DFT results

We ran PBEsol on HgCd2S2Se (I4mm) and found that its heat of formation is -0.3 eV atom⁻¹.
When Cu2WS5 (copper tungsten sulfide) (C2/m) is calculated with HSE06, the theoretical band gap is 0.0 eV.
We ran AM05 on Cu2GaMnSe4 (I-42m) and found that its net magnetic moment μ is 0.5 μ_B/atom.
When Nb3AlN2 (niobium aluminum nitride) (P63/mmc) ((0001) plane strained biaxially by -3%) is calculated with HISS, the density of electronic states g(E) within roughly 0.4 eV on either side of the Fermi level is 0.429 states/eV per atom, the energy difference ΔE with respect to the unstrained lattice is 5.225 meV per atom and the average of the two in-plane principal stresses (tension taken as positive) is -0.955 GPa.